Compound	Space group	System	Method	Result
Ga3NPAs	P3m1	S-for-P substitution, 1 in 4	GGA-PBE	lattice constant a 3.767 Å; lattice constant c 9.239 Å; mean distance from the doped site to its 4 nearest neighbours 2.441 Å; change in volume per atom 1.363 %
Ni2GeSi	P21/m	-	PET-OMat-S (machine-learned potential)	bulk modulus 146 GPa